At the r2SCAN level, Cu<sub>2</sub>InY (space group P6<sub>3</sub>/mmc) shows a r2SCAN square-wire resistivity ρ (w = 8 nm, T = 300 K) of 36.9 μΩ-cm.

At the r2SCAN level, CuS (space group F-43m) shows an enthalpy of formation of -0.28 eV/atom. In the lab, CuS (P63/mmc) shows a formation enthalpy of -53.1 kJ/mol, or -0.275 eV/atom (298 K).

At the HSE06 level, CsSr2Nb3O10 (space group P4/mmm) shows a calculated E<sub>gap</sub> of 2.89 eV.

According to r2SCAN, ordered In<sub>0.2</sub>Ga<sub>0.6</sub>Al<sub>0.2</sub> (space group I4mm) has a net magnetization of 0.00 μB/atom.

According to r2SCAN+rVV10, BaF<sub>12</sub>Pb<sub>3</sub> (space group Cm) has a density of 7.37 g cm⁻³, an E<sub>compound</sub> − E<sub>competing</sub> phases of 9 meV atom⁻¹ and a cohesive energy of 4.06 eV/atom.

According to PBEsol, STi (space group P6<sub>3</sub>/mmc) has an electrical resistivity of a square nanowire 8 nm wide at 300 K of 48.9 μΩ-cm.

At the HSE06 level, fluorite-type SrCl2 (space group Fm-3m) shows a calculated E<sub>gap</sub> of 6.66 eV. In the lab, it shows a band gap of 7.5 eV.

At the r2SCAN level, BiHg<sub>3</sub>Sr (space group Cm) shows a net magnetization of 0.00 μB/atom.

At the r2SCAN level, NaBaAg (space group P-6m2) shows a spectral bandwidth of optical hyperbolicity of 0.00 eV, a C*<sub>ab</sub> of 18, a CIELAB L* of 84, an a* (CIE 1976 L*a*b*) of 2, a color coordinate b* of 18 and a minimum ħω_p over polarizations of 2.76 eV.

According to PBEsol, with HSE06's band energies, CdNa<sub>2</sub>O<sub>2</sub> (space group I4/mmm) (carriers: electrons) has a percentage of n-type resistivity due to acoustic-phonon scattering, rounded to the nearest 5% of 5 % and a DOS effective mass m*<sub>d</sub> of electrons with HSE06 band energies of 0.60 mₑ.

According to r2SCAN, BaLiSb (space group P6<sub>3</sub>/mmc) has an enthalpy of formation of -1.15 eV/atom.

According to a learned potential, harmonic, on a structure that the potential relaxed and DFT didn't, K3LiBe2F8 (space group P-3m1) has a lowest zone-center optical phonon frequency (MLIP, imaginary shown as negative) of 44 cm^-1, a highest Γ-point phonon frequency without LO-TO splitting (machine-learning potential) of 960 cm^-1, a lowest phonon frequency at cell-doubling wavevectors from a machine-learning potential (negative if imaginary) of -9 cm^-1 and a highest phonon wavenumber calculated with a machine-learning force field of 997 cm^-1.